Simulation summary

With HISS, we obtain for an O vacancy with added 2 H near the interface of orthorhombic Hf0.5Zr0.5O2(100) on amorphous SiO2 (located 0.3 Å inside the orthorhombic Hf₀.₅Zr₀.₅O₂ layer from interface 1) (remark: one site in one model; a metastable level in HSE06; the same calculation in HSE06 missed its lab check) a thermodynamic transition level (0/-1) with respect to the valence band maximum of orthorhombic Hf₀.₅Zr₀.₅O₂ of 5.97 eV and a thermodynamic transition level (-1/-2) with respect to the valence band maximum of orthorhombic Hf₀.₅Zr₀.₅O₂ of 5.61 eV.